Simulation summary

Ti4Nb3Al9 (P4/mmm), V substituting for Ti (site 3 of 3), 1 in 8
functional: DFT (r2SCAN)
substitution energy: 0.7 eV

ordered SnSi<sub>1.5</sub>Ge<sub>0.5</sub>C<sub>2</sub> (No. 156), B<sub>C</sub> center (next to 3 Si and 1 Sn), substituted fraction x = 1/16
functional: PBE+D3
remark: doubtful: it includes the strain energy of another functional's geometry
substitution energy: -1.5 eV

Ni<sub>3</sub>Fe (No. 139), Mn<sub>Fe</sub> center, substituted fraction x = 1/8
functional: DFT-PBE
substitution energy: 0.0 eV

LaPd<sub>2</sub>Ge<sub>2</sub> (No. 139), Sr<sub>La</sub> center, substituted fraction x = 1/5
functional: MACE-MPA-0 (machine-learned potential)
substitution energy: 0.8 eV

tetragonal SrC<sub>2</sub> (No. 139), Ba<sub>Sr</sub> center, substituted fraction x = 1/8
functional: DFT (r2SCAN)
substitution energy: 0.4 eV

W<sub>2</sub>MoC<sub>3</sub> (No. 187), P<sub>C</sub> center (next to 6 W), substituted fraction x = 1/12
functional: DFT-PBE
substitution energy: 1.0 eV

Ti<sub>2</sub>CN (No. 123), P<sub>C</sub> center, substituted fraction x = 1/8
functional: MACE-MPA-0 (machine-learned potential)
substitution energy: 1.5 eV

InGaAlN<sub>3</sub> (No. 8), Cd<sub>In</sub> center (site 2 of 2), substituted fraction x = 1/6
functional: MACE-MPA-0+D3(BJ) (machine-learned potential)
substitution energy: 1.5 eV

β-Ge<sub>3</sub>N<sub>4</sub> (No. 176), C<sub>N</sub> center (site 1 of 2), substituted fraction x = 1/16
functional: PBE+D3(BJ)
remark: doubtful: it includes the strain energy of another functional's geometry
substitution energy: 2.6 eV

tetradymite-type Bi<sub>2</sub>Se<sub>2</sub>Te, I<sub>Te</sub> center, substituted fraction x = 1/7
functional: PBE+D3(BJ)
substitution energy: -0.2 eV

Ca<sub>5</sub>Si<sub>3</sub> (No. 69), Sn<sub>Si</sub> center (8-fold site), substituted fraction x = 1/12
functional: PET-OMat-S (machine-learned potential)
substitution energy: -0.8 eV

SrCaTi2O6 (I-42m), Ba substituting for Sr, 1 in 4
functional: DFT-PBE
remark: doubtful
substitution energy: 0.5 eV

Ba2PCl (R-3m), Se substituting for Cl, 1 in 7
functional: DFT-PBEsol
substitution energy: 1.5 eV

KCdSb (No. 129), Te<sub>Sb</sub> center, substituted fraction x = 1/8
functional: DFT (LDA)
remark: doubtful
substitution energy: -0.5 eV

hexagonal MoNb2CN2 (P-6m2), ruthenium at the molybdenum position, on 1 of 4 sublattice sites
functional: PET-MAD-S 1.6 (machine-learned potential)
substitution energy: 2.1 eV

IrPdGe (P4/nmm), Zn substituting for Pd, 1 in 8
functional: DFT-PBE
remark: doubtful: it includes the strain energy of another functional's geometry
substitution energy: -0.4 eV